formula; space group; case; functional; remark; result; experimental value
VBO4; I41/amd; -; an independent-particle absorption spectrum (r2SCAN, shifted to HSE06's gap); -; "absorption coefficient at 589 nm 0.00 per μm; birefringence value (Δn) at λ = 589 nm 0.010; computed absorption onset relative to the band gap 0.21 eV"; -
Rb2Ge2Se5; Cmcm, No. 63; -; r2SCAN+rVV10 with independent particles and HSE06's gap; -; absorption coefficient at 589 nm 0.00 per μm; -
KBr2F; Pmc21, No. 26; gap: HSE06, wavelength: 589, thickness: 500; r2SCAN with independent particles and HSE06's gap; -; "absorption coefficient at 589 nm 0.00 per μm; photovoltaic efficiency limit for an absorber thickness of 500 nm 0.5 %; electronic contribution to the relative permittivity at the independent-particle level 3.20; Abbe's number 16.3"; -
hexagonal YAlO3; P63/mmc; -; an independent-particle absorption spectrum (r2SCAN, shifted to HSE06's gap); -; "absorption coefficient at 589 nm 0.00 per μm; birefringence value (Δn) at λ = 589 nm 0.046; computed absorption onset relative to the band gap 0.56 eV"; YAlO3 (Pnma): size of the birefringence 0.017 (single crystal, at 589 nm)
schiavinatoite (NbBO4); -; -; an independent-particle absorption spectrum (r2SCAN, shifted to HSE06's gap); -; "absorption coefficient at 589 nm 0.00 per μm; birefringence value (Δn) at λ = 589 nm 0.068; computed absorption onset relative to the band gap 0.21 eV"; -
KN3; C2/m; gap: HSE06, wavelength: 589, thickness: 500; an independent-particle absorption spectrum (r2SCAN, shifted to HSE06's gap); on HSE06's gap; "absorption coefficient at 589 nm 0.00 per μm; photovoltaic efficiency limit for an absorber thickness of 500 nm 0.0 %; n at 589 nm 1.76; birefringence value (Δn) at λ = 589 nm 0.828"; KN3 (I4/mcm): size of the birefringence 0.14 (at 589 nm, approximate value)
Sc2(CN2)3 (scandium carbodiimide); C2/m, No. 12; gap: HSE06, wavelength: 589, thickness: 500; an independent-particle absorption spectrum (r2SCAN, shifted to HSE06's gap); on HSE06's gap; "absorption coefficient at 589 nm 0.00 per μm; photovoltaic efficiency limit for an absorber thickness of 500 nm 0.0 %; n at 589 nm 2.13; birefringence value (Δn) at λ = 589 nm 0.882; Abbe's number 17.8"; -